Calculated properties

C2TaZr (R-3m, #166) by isotropic Eliashberg theory in PBEsol -> T_c (isotropic Migdal–Eliashberg) 2.5 K
BaNd2S4 (Pnma, #62) by r2SCAN+rVV10 -> V/N 26.8 A^3/atom